Calculated properties

Crystal & Symmetry & Case & measured & Theory & Remark & Result \\
\hline
TaCoAgZn & P4mm & at 8 GPa & - & GGA-PBE & - & density of states within about 0.2 eV of the Fermi level 0.770 states/eV per atom \\
CdTeMoO$_6$ & #113 & - & band gap = 3.59 eV (tetragonal) & HSE06@PBE & - & theoretical smallest direct gap 4.717 eV \\
InAlAsP & Pmm2 & +2% uniaxial strain along [100], other dimensions held & - & GW (G0W0 from PBE) & - & theoretical smallest direct gap 1.448 eV \\
Ca$_2$AsVO$_6$ & #87 & - & - & LDA & - & net moment 0.00 μB per atom \\
CrTaS$_2$Se$_2$ & #156 & +0.75% biaxial strain in the (0001) plane & - & LDA & - & density of states within about 0.2 eV of the Fermi level 0.546 states/eV per atom; energy relative to the unstrained cell 1.607 meV/atom; mean in-plane stress, positive in tension 1.826 GPa \\
SiC & #24 & - & SiC (phase not stated): Knoop hardness = 2600 kgf/mm² (298 K), longitudinal speed of sound = 11400 m/s (ceramic, sintered plate, average of nine points, ultrasonic pulse-echo), transverse speed of sound = 7750 m/s (ceramic, ultrasonic pulse-echo); SiC (α, P63mc): shear modulus = 171 GPa, Young's modulus = 410 GPa (ceramic); SiC (α, wurtzite, P63mc): Poisson's ratio = 0.16 & GGA-PBEsol & - & shear modulus (Hill average) 116.8 GPa; Young's modulus (Hill average) 291.3 GPa; Poisson's ratio (Hill average) 0.247; Vickers hardness (empirical estimate) 17.64 GPa; longitudinal speed of sound in a polycrystal 10.64 km/s; transverse speed of sound in a polycrystal 6.171 km/s \\
HfVPtSe6 & P3m1 & +1% biaxial strain in the (11-20) plane & - & PBE+D3(BJ) & - & density of states within about 0.2 eV of the Fermi level 0.325 states/eV per atom; spin polarisation near the Fermi level 65.43 %; largest spin moment on one atom 1.359 μB; energy relative to the unstrained cell 0.898 meV/atom; mean in-plane stress, positive in tension 0.850 GPa \\
Ta2Ru3Al3 & Pmmm & on the lattice of Ta2Ru3Co3 & - & GGA-PBE & - & theoretical band gap 0.00 eV \\
Al$_2$InGaTeSe$_3$ & - & two-dimensional structure, +2% biaxial strain in its plane & - & LDA & - & mean distance to the nearest neighbour 2.487 Å; height between the outermost atoms 5.036 Å; shortest distance from Ga to its first shell of neighbours 2.489 Å; longest distance from Ga to its first shell of neighbours 2.653 Å \\
GeSe2 & Ibam & on the lattice of SiSe2 & - & PBE+D3(BJ) & doubtful & hole mass (harmonic mean over directions) 0.437 m_e \\
karelianite (V$_2$O$_3$) & - & -1.2% uniaxial strain along [0001] & - & GGA-PBEsol & doubtful & density of states within about 0.2 eV of the Fermi level 0.316 states/eV per atom; spin polarisation near the Fermi level 32.47 % \\
NaC & #142 & - & - & LDA & - & theoretical band gap 3.17 eV \\
HfMoN$_2$ & #164 & -0.8% biaxial strain in the (11-20) plane & - & SevenNet-l3i5 (machine-learned potential) & - & energy relative to the unstrained cell 2.136 meV/atom; mean in-plane stress, positive in tension -3.774 GPa \\
Ta$_2$NbN$_3$ & #174 & -0.75% biaxial strain in the (10-10) plane & - & GGA-PBE & doubtful & density of states within about 0.2 eV of the Fermi level 0.107 states/eV per atom \\
ordered W$_{0.8}$Mo$_{0.2}$N & #8 & at 4 GPa & - & LAK & - & density of states within about 0.2 eV of the Fermi level 0.497 states/eV per atom \\
LaPbAlNbO$_6$ & #216 & +1% biaxial strain in the (111) plane & - & r²SCAN & - & volume 12.2 Å³ per atom \\
ordered Hf$_{0.5}$Ti$_{0.5}$O$_2$ & #141 & on the lattice of HfSiO4 & Hf0.5Ti0.5O2 (orthorhombic, Pbcn): optical gap = 3.42 eV (film, as deposited, indirect allowed transition, XPS Hf:Ti 0.48:0.52, optical absorption) & PBE0 & - & theoretical band gap 6.50 eV \\
Cs$_3$NbAl$_2$Si$_3$ & #189 & - & - & GGA-PBE & - & volume 34.2 Å³ per atom \\
GaAl$_2$As$_2$P & #156 & - & - & LDA & - & energy of formation -0.48 eV per atom \\
SrSc$_2$SnO$_6$ & #155 & - & - & GGA-PBE & - & volume 13.3 Å³ per atom \\
Sc2Si2O7 & P21/m & - & Sc2Si2O7 (thortveitite, C2/m): density = 3.3 g/cm³ & r²SCAN & - & density 3.477 g/cm³; mean distance to the nearest neighbour 1.691 Å; lattice constant a 4.916 Å; lattice constant b 7.575 Å; lattice constant c 7.050 Å; β of the conventional cell 110.1 ° \\
Nd$_2$SbO$_2$ & #139 & -2% biaxial strain in the (110) plane & - & GGA-PBE & - & spin polarisation near the Fermi level 90.99 %; largest spin moment on one atom 2.877 μB \\
Na$_3$ClI$_2$ & #164 & +3% biaxial strain in the (0001) plane, other dimensions held & - & HSE06@PBE & - & theoretical band gap 4.16 eV \\
RuIrSi$_4$ & #166 & - & - & r2SCAN+rVV10 & - & density of states within about 0.2 eV of the Fermi level 0.515 states/eV per atom \\
TiSi$_3$C$_4$ & #156 & - & - & GFN1-xTB (tight binding) & - & hole mass (harmonic mean over directions) 1.326 m_e; shear modulus (Hill average) 88.97 GPa; Young's modulus (Hill average) 230.7 GPa; elastic constant C11 356.1 GPa; elastic constant C12 132.1 GPa \\
Hf$_9$Mn$_4$As & #194 & - & - & GGA-PBE & - & energy of formation -0.23 eV per atom \\
ordered Ge$_{0.2}$Si$_{0.8}$C & #8 & +3% uniaxial strain along [010] & - & GGA-PBE & - & energy relative to the unstrained cell 12.24 meV/atom; uniaxial stress, positive in tension 11.95 GPa \\
In4S3Se3 & P2/m & +3% biaxial strain in the (001) plane & - & HSE06+D3(BJ)-ATM & - & theoretical smallest direct gap 0.888 eV \\
MoVS2Te2 & P3m1 & +1.5% uniaxial strain along [1-100] & - & PBE+D3(BJ) & - & lattice constant a 3.364 Å; lattice constant c 12.72 Å; density 6.266 g/cm³; mean distance to the nearest neighbour 2.485 Å; shortest distance from S to its first shell of neighbours 2.333 Å; longest distance from S to its first shell of neighbours 2.431 Å \\
CrZrCN & #123 & - & - & LDA & not the ground state & net moment 0.58 μB per atom \\
W$_3$MoS$_6$Se$_2$ & #44 & - & - & PBE+D3(BJ) & - & longest distance from S to its first shell of neighbours 2.412 Å \\
KInCr$_2$F$_{10}$ & #51 & - & - & r²SCAN & - & net moment 0.00 μB per atom \\